1. reduced-density amorphous InGaZnO$_{4}$ (ρ = 5.53 g cm⁻³), O atom (bonded to 4 In; 3.97 Å from the defect) at interstitial H (charge +1; as a hydroxyl; nearest metals Ga at 2.4 Å, In at 2.7 Å, Ga at 2.8 Å, Zn at 2.9 Å and In at 3.5 Å): DFT (r2SCAN) (remark: not checked against measurements; a learned potential made the glass; without the cell's charged background, about 0.2 eV higher per unit of positive charge; with the core hole its sign may differ) initial-state O 1s core-level binding energy shift relative to the O average in the defect-free film 0.15 eV, O 1s binding energy shift in the initial-state approximation, relative to the same atom without the defect 0.08 eV
2. amorphous InGaZnO_x (In/Ga/Zn molar ratio 10/1/1), O atom (bonded to 4 In; 3.06 Å from the defect) at interstitial H (charge +1; as a hydroxyl; nearest metals In at 2.5 Å, In at 2.6 Å, In at 2.6 Å, In at 2.9 Å and In at 3.1 Å): DFT (r2SCAN) (remark: not checked against measurements; a learned potential made the glass; without the cell's charged background, about 0.2 eV higher per unit of positive charge; with the core hole its sign may differ) initial-state O 1s core-level binding energy shift relative to the O average in the defect-free film -0.04 eV, O 1s binding energy shift in the initial-state approximation, relative to the same atom without the defect -0.12 eV